Calculated properties

We ran r2SCAN, from the Fermi surface on C15b MgCu4Sn and found that its directionally averaged Drude plasma energy is 4.27 eV. We ran HSE06 on BaSnGeAs2 (P4_2mc) and found that its magnetic moment is 0.00 Bohr magnetons per atom.